* ZnMo<sub>6</sub>S<sub>14</sub>Cl<sub>10</sub> [No. 160]: r2SCAN+D4 elongation of the Wulff shape 1, ΔE<sub>f</sub> (5 nm particle) -0.856 eV per atom
* Ta8NiPd [P4/mmm], element: Pd: DFT-r2SCAN surface energy of the most stable facet and termination 1.56 J m-2, electron work function for the energetically most favorable surface orientation and termination 4.47 eV, proportion of palladium on the lowest-energy crystal face as viewed from above 76 %
* ordered Sr<sub>0.5</sub>Ca<sub>0.5</sub>NdGaO<sub>4</sub> [No. 4]: r2SCAN, over all directions effective mass of electrons 0.72 m₀
* Ti<sub>6</sub>TaC<sub>7</sub> [No. 148]: DFT-r2SCAN mass per unit volume 6.37 g/cm³, ΔE vs. competing phases -2 meV per atom, cohesive energy per atom 7.36 eV per atom, total DOS at the Fermi energy 0.16 per eV per atom